First-principles data

We ran PBE0-D3(BJ) on r2SCAN+rVV10 geometries on the reaction Si-O + H2 → Si-H + H-O of one molecule with one Si-O bond in amorphous SiO2 (lowest found in a search over such bonds) (remark: barely checked against measurements; a learned potential made the glass; probably about 0.2 eV too low, to judge by coupled cluster on molecules) and found that its E(TS) − E(free molecule) − E(empty glass) is 1.93 eV.